Calculated properties

ZrIr2/N-terminated diamond(100) / r2SCAN with HSE06 band edges (remark: this method failed its lab check) / Schottky barrier height for electrons: 3.28 eV / Schottky barrier height for holes: 2.02 eV
NiSi/AlGaSb2(001) / r2SCAN with HSE06 band edges (remark: this method failed a lab check: a barrier's change between two contacts on one III–V crystal; this method failed a lab check: a barrier's change between two nitrides or other such compounds on Si or Ge) / Schottky barrier height for electrons: 0.48 eV / Schottky barrier height for holes: 0.37 eV